Calculated properties

At the RPBE level, threefold-coordinated Si atom bonded to two Si and one O, close to the SiO2/Si(001) interface (1.2 Å into the Si from interface 1, total charge 0, reaction: Si-H + HCl → Si-Cl + H2) (remark: one path at one site in one model; not checked against measurements) shows a saddle-point energy measured from the neutral passivated site and a gas-phase HCl molecule at infinite separation of 2.09 eV, a FS energy vs. lone neutral passivated center and HCl(g) of -0.23 eV and an asymptotic reaction energy (separated reactants to separated products) of -0.32 eV.